Simulation summary

LDA predicts that LiMnSb (P4/nmm) (remark: not the ground state) has a net magnetic moment μ of 1.2 μ_B/atom. GGA-PBEsol predicts that Fe2Ir7Ni2Os (Cmm2) has a net magnetic moment μ of 0.4 μ_B/atom. r²SCAN predicts that O7Pb3V2 (I4/mmm) has a net magnetic moment μ of 0.2 μ_B/atom. GGA-PBEsol gives Co2IrTi3 (P-3m1) a net magnetic moment μ of 0.4 μ_B/atom. HSE gives AsFeO4 (I4_1/a) (at 6 GPa) a net magnetic moment μ of 0.8 μ_B/atom. r2SCAN+SOC predicts that F3Mo (Pm-3m) has a net magnetic moment μ of 0.7 μ_B/atom. vdW-DF-cx predicts that Mn2NiAl3 (P4/mmm) has a net magnetic moment μ of 0.7 μ_B/atom. r²SCAN predicts that CoCu11 (C2/m) has a net magnetic moment μ of 0.2 μ_B/atom. GGA-PBEsol gives La4Mn3Ru (Pmm2) a net magnetic moment μ of 0.4 μ_B/atom. WC gives BiCa2MnO6 (C2/m) a net magnetic moment μ of 0.3 μ_B/atom. HSE predicts that Co2Cu2Ni (P-1) (P-1 order with 50% unlike pairs) has a net magnetic moment μ of 1.0 μ_B/atom. HSE predicts that Fe2O4Zn (I4_1/amd) has a net magnetic moment μ of 0.0 μ_B/atom.